Simulation summary

With ωB97M-V//ωB97X-D3(BJ), we obtain for the gas-phase ion-pair formation e⁻ + WCl5(OSiMe3) → WCl5⁻ + OSiMe3⁺ (rearranged) + e⁻ (remark: not checked against measurements; far from the other functionals) a thermodynamic threshold energy at 0 K of 5.73 eV.

Calculations on the gas-phase dissociative ionization e⁻ + Cu(nacnac)(N2) → Cu(nacnac)⁺ + N2 + 2 e⁻ (nacnac: N,N'-dimethyl-2,4-pentanediiminato) with r2SCAN-D4//ωB97X-D3(BJ) (remark: not checked against measurements) yield a thermodynamic threshold energy at 0 K of 7.58 eV.

Calculations on the gas-phase dissociative ionization e⁻ + Pt(OH)(Me-amd) → Pt(Me-amd)⁺ + OH + 2 e⁻ (Me-amd: N,N'-dimethylacetamidinato) with r2SCAN-D4//ωB97X-D3(BJ) (remark: not checked against measurements) yield a thermodynamic threshold energy at 0 K of 10.46 eV.

Calculations on the gas-phase dissociative electron attachment e⁻ + Sc(OMe)3 → Sc(OMe)2⁻ + OCH3 with CCSD(T)//ωB97X-D3(BJ) (remark: not checked against measurements) yield a thermodynamic threshold energy at 0 K of 4.20 eV.

Calculations on the reaction BH$_{2}$(NiPr$_{2}$)(g) + e⁻ → BH$_{2}$⁻(g) + NiPr$_{2}$(g) with ωB97M-V//ωB97X-D3(BJ) (remark: not checked against measurements; a ground state's spin is unsure) yield a thermodynamic threshold energy at 0 K of 5.36 eV.

With B2GP-PLYP-D3(BJ)//ωB97X-D3(BJ), we obtain for the gas-phase dissociative electron attachment e⁻ + Ru(NH2)(hfac)(CO)2 → Ru(hfac)(CO)2⁻ + NH2 (hfac: hexafluoroacetylacetonato) (remark: not checked against measurements) a thermodynamic threshold energy at 0 K of -0.85 eV.

With r2SCAN-D4//ωB97X-D3(BJ), we obtain for the gas-phase dissociative ionization e⁻ + Te(NEtMe)2 → Te(NEtMe)⁺ + NEtMe + 2 e⁻ (remark: not checked against measurements; a ground state's spin is unsure) a thermodynamic threshold energy at 0 K of 8.76 eV.

With ωB97M-V//ωB97X-D3(BJ), we obtain for the gas-phase dissociative ionization e⁻ + LaCl2(NHtBu) → LaCl(NHtBu)⁺ + Cl + 2 e⁻ (remark: not checked against measurements) a thermodynamic threshold energy at 0 K of 10.43 eV.

With CCSD(T)//ωB97X-D3(BJ), we obtain for the gas-phase dissociative electron attachment e⁻ + Sc(iPr)Cl2 → ScCl2 + iPr⁻ (remark: not checked against measurements) a thermodynamic threshold energy at 0 K of 3.31 eV.

Calculations on the gas-phase dissociative electron attachment e⁻ + S(NEtMe)2 → S(NEtMe) + NEtMe⁻ with r2SCAN-D4//ωB97X-D3(BJ) (remark: not checked against measurements) yield a thermodynamic threshold energy at 0 K of 1.23 eV.

Calculations on the gas-phase dissociative electron attachment e⁻ + TaF4(NiPr2) → TaF4 + NiPr2⁻ with ωB97M-V//ωB97X-D3(BJ) (remark: not checked against measurements) yield a thermodynamic threshold energy at 0 K of 3.04 eV.

Calculations on the gas-phase ion-pair formation e⁻ + MoF5(hmds) → MoF4(hmds)⁺ + F⁻ + e⁻ (hmds: bis(trimethylsilyl)amido) with B2GP-PLYP-D3(BJ)//ωB97X-D3(BJ) (remark: not checked against measurements) yield a thermodynamic threshold energy at 0 K of 7.41 eV.